First-principles data

crystal	space group	case	functional	remark	lattice thermal conductivity at 300 K (with only the defect's force-constant change) [W/(m K)]
3C-SiC	F-43m	Cu substituting for C, 1E20 defects/cm3 of charge +3, Cu shifted off its lattice site (interstitial-like, adjacent vacancy), phonon scattering by carriers not included	PBEsol (partly with r2SCAN force constants) + T-matrix and Boltzmann transport	the same calculation in r2SCAN missed its lab check on dopants that give free carriers; the defect's scattering is probably a little low; may not be converged in the phonon mesh; from a small supercell, whose images affect the defect strongly	192